Simulation summary

At the r2SCAN level, the (1 0 0) calcium difluoride surface (space group Pnma) shows a surface energy of 0.74 J/m2. As measured, CaF2 (fluorite, Fm-3m) has a surface energy of 0.45 J/m² (controlled cleavage).
According to r²SCAN+rVV10, the (10$\bar{1}$0) TaAl$_{5}$ surface (space group P6$_{3}$22) has a surface energy of 1.58 J/m2.